Computed values

At the revPBE level, dinickel germanide in P63/mmc, hexagonal shows a cell volume per atom of 12.2 Å³/atom. According to EAM (force field), FePtPdNi in Pmmm (-1% uniaxial strain along [010]) has a cell volume per atom of 12.9 Å³/atom. At the MACE-MPA-0+D3(BJ) (machine-learned potential) level, Pd3Nb2Se8 in Pbam, orthorhombic (ε_biax = -2.4% in the (010) plane) shows a cell volume per atom of 21.4 Å³/atom. At the r2SCAN level, SnWO5 in Cm, monoclinic (5 GPa) shows a cell volume per atom of 12.3 Å³/atom.